First-principles data

Formula & Symmetry & Case & Method & Remark & ¹⁷O hyperfine coupling (A$_{xx}$ + A$_{yy}$ + A$_{zz}$)/3 [MHz] & ¹⁷O anisotropic HFCC A$_{aniso}$ (A∥ = A$_{iso}$ + 2A_aniso) [MHz] & ¹⁷O NQCC [MHz] & Asymmetry parameter η & Spin density integrated over the atom's Voronoi cell [electrons] & N$_s$↑ − N$_s$↓ in the atom's PAW sphere [electrons] \\
\hline
monoclinic HfO$_2$ & P2$_1$/c & carbon-on-oxygen substitution adjacent to a magnesium-on-hafnium substitution (C$_{O}$–Mg$_{Hf}$), charge 0, spin 1, on the O site with 3 Hf at a mean 2.08 Å, about C1 symmetry, nucleus: O with 4 Hf at 2.10 to 2.28 Å, 2.59 Å from the atom with the most spin & HSE06 hybrid DFT & the ground state is unsure & -13.4 & -3.08 & -0.96 & 0.31 & 0.045 & 0.003 \\